First-principles data

Formula; Case; Theory; Remark; Log10 of the rate constant of the reaction from the adsorbed state in s⁻¹ (250 °C)
amorphous HfO2 with 6.7 OH per nm²; "reaction O-[C5H10F3Si]* + Hf(NMe2)4 → O-Hf(NMe2)3* + [C5H10F3Si]NMe2 (Hf(NMe2)4 = tetrakis(dimethylamido)hafnium) at a full inhibitor layer of (dimethylamino)dimethyl(3,3,3-trifluoropropyl)silane (bound by SiMe2(C2H4CF3)(NMe2) + H* → SiC5H10F3* + C2H7N; 1.7 per nm²), less one molecule per cell,, 1.19 nm² cell, gas at 10 Pa"; transition-state theory on optB88-vdW//r²SCAN+rVV10; "not checked against measurements; an unconfirmed saddle; one patch of a glass that a learned potential made; with estimated vibrations"; -6.6
W(110) (clean surface); "reaction Hf(NMe2)4 → Hf(NMe2)3* + NMe2* (Hf(NMe2)4 = tetrakis(dimethylamido)hafnium) at a full inhibitor layer of diethyl disulfide (bound by Et2S2 → 2 C2H5S*; 2.7 per nm²), less one molecule per cell,, 10 Pa gas pressure, 1.48 nm² cell"; transition-state theory on rev-vdW-DF2//r²SCAN+rVV10; "not checked against measurements; an unconfirmed saddle; the inhibitors move aside, over an unknown barrier; the reference layer relaxed to a lower form; with estimated vibrations"; 2.2